DFT results

Compound, Space group, System, Method, Remark, Result, expt.
Pd9Au2Zn, P4/mmm, "Co_{Pd} (site 1 of 4), 1 out of 18", r²SCAN, -, density of states within about 0.4 eV of the Fermi energy 0.911 states/eV per atom; spin polarisation near the Fermi level -12.64 %; net spin magnetization integrated over the cell 4.189 μ_B; maximum atom-resolved spin moment 2.313 μ_B, -
CaYPt4Sn2(11-20), P-6m2, t_film = 6.8 Å, PBEsol, -, γ_surf 1.24 J m-2, -
SrRuSi3, I4mm, "neutral Ru vacancy, 25-atom cell", PBEsol+DMFT, -, largest persistent d-electron local moment in the paramagnet 0.065 μ_B; max. instantaneous d moment 1.367 μ_B, -
Ir2RhPt12, I4/m, -, PET-OMat-S (machine-learned potential), -, volume 15.4 A^3/atom, -
PbSnS2, P-1, "neutral V_{Sn}, 32-atom supercell", r2SCAN+rVV10, "doubtful: the cells may differ in a second way, such as a distortion that only some of them made, so their differences needn't come from the stated change", calculated max. energy gap near EF 0.263 eV; calculated energy gap between occupied and unoccupied states 0.263 eV, undoped PbSnS2 (Pnma): optical gap = 1.05 eV
Nb4Ir5Zn, P4/mmm, -, r2SCAN+SOC, -, density of states within about 0.2 eV of the Fermi energy 0.786 states/eV per atom, -
Mg3CdSe4, P-43m, "neutral Cd-on-Mg antisite, 32-atom cell, from the pure elements", AM05, doubtful: it includes the strain energy of another functional's geometry, E_f 1.23 eV, -
Y2Sc4O9, Cm, "S substituting for O (site 7 of 9), 5.56% S", HSE06, -, calculated max. energy gap near EF 4.611 eV; calculated energy gap between occupied and unoccupied states 4.611 eV, -
NiAgCu3(11-20), R3m, t_film = 6.5 Å, PBEsol, -, magnetic moment 0.06 μB/atom, -
KBr2(010), C2/m, t_film = 9.8 Å, TASK, -, CBM depth below vacuum 3.70 eV, -
Fe8N, -, "(101) surface slab, ~8 Å thick, outermost Fe replaced by Co", PBEsol, -, density of states within about 0.2 eV of the Fermi energy 0.987 states/eV per atom; spin polarisation near the Fermi level -28.13 %; maximum atom-resolved spin moment 2.900 μ_B, -
MgCd3Se3Te, P3m1, "(11-20) surface, 8.7 Å film", HSE06, -, calculated energy gap 2.42 eV, -